According to r2SCAN+rVV10, monoclinic Ag2ZnSnTeS3 (Cm) has a first-neighbor distance r(Zn–S) of 2.33 angstrom, a first-neighbor distance r(Sn–S) of 2.42 angstrom, a first-neighbor distance r(Ag–S) of 2.53 angstrom and a first-neighbor distance r(Zn–Te) of 2.65 angstrom. At the DFT (r2SCAN) level, tetragonal ScHfTaO6 (P4_2nm) (600 K) shows a median phonon mean free path for heat conduction of 16 nm, a median group speed of heat-conducting phonon modes of 3.1 km s⁻¹ and a thermal-conductivity-weighted median phonon lifetime of 4.5 ps.